First-principles data

Formula & Space group & Method & Remark & Highest-frequency Γ mode without LO–TO splitting [cm^-1] \\
\hline
rhombohedral C2 F1 Sc4 & R-3m, rhombohedral & GGA-PBEsol & without LO-TO splitting & 536 \\
tetragonal hafnium tin antimonide (Hf$_5$SnSb$_2$) & I4/mcm, tetragonal & SevenNet-l3i5 (machine-learned potential) & without LO-TO splitting & 210 \\
orthorhombic Pt-Cu-Al compound Pt$_4$CuAl$_3$ & Fmmm, orthorhombic & EAM (force field) & doubtful: it relaxed to a cell whose proportions differ from the given one's by over 8%; without LO-TO splitting & 309 \\
cubic francium thallium rhodium fluoride (Fr$_2$TlRhF$_6$) & Fm-3m, cubic & PET-MAD-S 1.6 (machine-learned potential) & without LO-TO splitting & 460 \\
orthorhombic Fe-Pd compound FePd$_5$ & Cmmm, orthorhombic & GGA-PBEsol & without LO-TO splitting & 227 \\
Ti3Pd4 & I4/mmm & GGA-PBEsol & without LO-TO splitting & 268 \\
orthorhombic lanthanum yttrium phosphide (LaY$_4$P$_5$) & Immm, orthorhombic & SevenNet-0 (machine-learned potential) & without LO-TO splitting & 297 \\
rhombohedral Ba-Ni-Sn compound BaNiSn$_2$ & R-3m, rhombohedral & GGA-PBEsol & without LO-TO splitting & 186 \\
orthorhombic Ni-Ga-Al compound NiGa$_2$Al & Cmcm, orthorhombic & PET-OMat-S (machine-learned potential) & without LO-TO splitting & 284 \\
Ba2Pd6AlSb & R-3m & SevenNet-0 (machine-learned potential) & without LO-TO splitting & 435 \\
monoclinic Ca-Sc-Zn compound CaSc$_2$Zn$_9$ & C2/m, monoclinic & MACE-MPA-0 (machine-learned potential) & without LO-TO splitting & 193 \\
tetragonal Co-Ni-Cu compound CoNi$_2$Cu & I4/mmm, tetragonal & SevenNet-l3i5 (machine-learned potential) & without LO-TO splitting & 271 \\
rhombohedral Hg2 Se3 Te2 Zn3 & R3m, rhombohedral & MACE-MPA-0 (machine-learned potential) & without LO-TO splitting & 196 \\
tetragonal Sr-Ca-Zn compound Sr$_4$CaZn & P4/mmm, tetragonal & GGA-PBEsol & without LO-TO splitting & 126 \\
cubic Ba-Sr-Au compound Ba$_2$Sr$_6$Au & Fm-3m, cubic & PET-OMat-S (machine-learned potential) & without LO-TO splitting & 114 \\
monoclinic Pt-Ag-Cu compound Pt$_3$AgCu$_8$ & C2/m, monoclinic & PET-OMat-S (machine-learned potential) & without LO-TO splitting & 239 \\